crystal	symmetry	method	result
Tl2Sc2HfTe6	C2/m	r2SCAN+rVV10	mean atoms-in-molecules (AIM) charge on Tl 0.52 e; mean atoms-in-molecules (AIM) charge on Sc 1.69 e; mean atoms-in-molecules (AIM) charge on Hf 1.87 e; mean atoms-in-molecules (AIM) charge on Te -1.05 e
Br₂Cl₄Cs₂W	No. 139	r2SCAN+U+rVV10	mean atoms-in-molecules (AIM) charge on Cs 0.87 e; mean atoms-in-molecules (AIM) charge on W 2.05 e; mean atoms-in-molecules (AIM) charge on Br -0.61 e; mean atoms-in-molecules (AIM) charge on Cl -0.64 e
Ti3CuZn2	P4/mmm	DFT-r2SCAN	mean atoms-in-molecules (AIM) charge on Ti 1.05 e; mean atoms-in-molecules (AIM) charge on Cu -1.15 e; mean atoms-in-molecules (AIM) charge on Zn -1.00 e
AgCuLa	No. 12	DFT-r2SCAN	mean atoms-in-molecules (AIM) charge on La 1.39 e; mean atoms-in-molecules (AIM) charge on Cu -0.62 e; mean atoms-in-molecules (AIM) charge on Ag -0.77 e
CrVO4-type titanium(III) phosphate	-	r2SCAN+U	mean atoms-in-molecules (AIM) charge on Ti 2.14 e; mean atoms-in-molecules (AIM) charge on P 3.89 e; mean atoms-in-molecules (AIM) charge on O -1.51 e
Ag₅Ba₂Zn₅	No. 38	DFT-r2SCAN	mean atoms-in-molecules (AIM) charge on Ba 1.25 e; mean atoms-in-molecules (AIM) charge on Ag -0.52 e; mean atoms-in-molecules (AIM) charge on Zn 0.02 e
OPd₂Y₆	No. 14	DFT-r2SCAN	mean atoms-in-molecules (AIM) charge on Y 1.20 e; mean atoms-in-molecules (AIM) charge on Pd -2.81 e; mean atoms-in-molecules (AIM) charge on O -1.58 e
HfP₂Se₆	No. 43	r2SCAN+rVV10	mean atoms-in-molecules (AIM) charge on Hf 2.08 e; mean atoms-in-molecules (AIM) charge on P 0.42 e; mean atoms-in-molecules (AIM) charge on Se -0.49 e
Bi₂S₆Sn₃	No. 12	r2SCAN+rVV10	mean atoms-in-molecules (AIM) charge on Bi 1.32 e; mean atoms-in-molecules (AIM) charge on Sn 1.08 e; mean atoms-in-molecules (AIM) charge on S -0.98 e
V12NiAl3	Pmmm	DFT-r2SCAN	mean atoms-in-molecules (AIM) charge on V 0.22 e; mean atoms-in-molecules (AIM) charge on Ni -1.48 e; mean atoms-in-molecules (AIM) charge on Al -0.38 e
Au₃Ga₆Sr₂	No. 189	DFT-r2SCAN	mean atoms-in-molecules (AIM) charge on Sr 1.43 e; mean atoms-in-molecules (AIM) charge on Au -1.23 e; mean atoms-in-molecules (AIM) charge on Ga 0.14 e
La4CuN2	Cmcm	DFT-r2SCAN	mean atoms-in-molecules (AIM) charge on La 1.30 e; mean atoms-in-molecules (AIM) charge on Cu -1.58 e; mean atoms-in-molecules (AIM) charge on N -1.81 e
HfNiPt₆	No. 123	DFT-r2SCAN	mean atoms-in-molecules (AIM) charge on Hf 2.00 e; mean atoms-in-molecules (AIM) charge on Ni 0.56 e; mean atoms-in-molecules (AIM) charge on Pt -0.43 e
GaLiSSe	No. 9	DFT-r2SCAN	mean atoms-in-molecules (AIM) charge on Li 0.88 e; mean atoms-in-molecules (AIM) charge on Ga 1.23 e; mean atoms-in-molecules (AIM) charge on Se -0.99 e; mean atoms-in-molecules (AIM) charge on S -1.12 e
CsNpSe₃Sn	No. 11	r2SCAN+rVV10	mean atoms-in-molecules (AIM) charge on Cs 0.80 e; mean atoms-in-molecules (AIM) charge on Np 1.78 e; mean atoms-in-molecules (AIM) charge on Sn 0.72 e; mean atoms-in-molecules (AIM) charge on Se -1.10 e
BaCd₁₁	No. 141	DFT-r2SCAN	mean atoms-in-molecules (AIM) charge on Ba 1.23 e; mean atoms-in-molecules (AIM) charge on Cd -0.11 e
Ba5Sr2Ca5	C2/m	DFT-r2SCAN	mean atoms-in-molecules (AIM) charge on Ba 0.40 e; mean atoms-in-molecules (AIM) charge on Sr 0.59 e; mean atoms-in-molecules (AIM) charge on Ca -0.64 e
B₂GaRu₂	No. 139	DFT-r2SCAN	mean atoms-in-molecules (AIM) charge on Ru -0.30 e; mean atoms-in-molecules (AIM) charge on Ga 0.36 e; mean atoms-in-molecules (AIM) charge on B 0.12 e
CdCl₆KSb	No. 149	r2SCAN+rVV10	mean atoms-in-molecules (AIM) charge on K 0.87 e; mean atoms-in-molecules (AIM) charge on Cd 1.23 e; mean atoms-in-molecules (AIM) charge on Sb 1.71 e; mean atoms-in-molecules (AIM) charge on Cl -0.64 e
Al₂Cu₃PdZr₂	No. 156	DFT-r2SCAN	mean atoms-in-molecules (AIM) charge on Zr 1.61 e; mean atoms-in-molecules (AIM) charge on Pd -1.94 e; mean atoms-in-molecules (AIM) charge on Cu -1.27 e; mean atoms-in-molecules (AIM) charge on Al 1.27 e
Y2NbRu3	Cmmm	DFT-r2SCAN	mean atoms-in-molecules (AIM) charge on Y 1.53 e; mean atoms-in-molecules (AIM) charge on Nb 1.18 e; mean atoms-in-molecules (AIM) charge on Ru -1.41 e
C12H11N5O	P21	r2SCAN+rVV10	mean atoms-in-molecules (AIM) charge on C 0.39 e; mean atoms-in-molecules (AIM) charge on H 0.17 e; mean atoms-in-molecules (AIM) charge on O -0.68 e; mean atoms-in-molecules (AIM) charge on N -1.19 e
As₂Cs₃O₈Sc	No. 164	DFT-r2SCAN	mean atoms-in-molecules (AIM) charge on Cs 0.87 e; mean atoms-in-molecules (AIM) charge on Sc 2.21 e; mean atoms-in-molecules (AIM) charge on As 2.80 e; mean atoms-in-molecules (AIM) charge on O -1.30 e
In₂Ir₃Ti₂	No. 166	DFT-r2SCAN	mean atoms-in-molecules (AIM) charge on Ti 1.57 e; mean atoms-in-molecules (AIM) charge on Ir -1.41 e; mean atoms-in-molecules (AIM) charge on In 0.54 e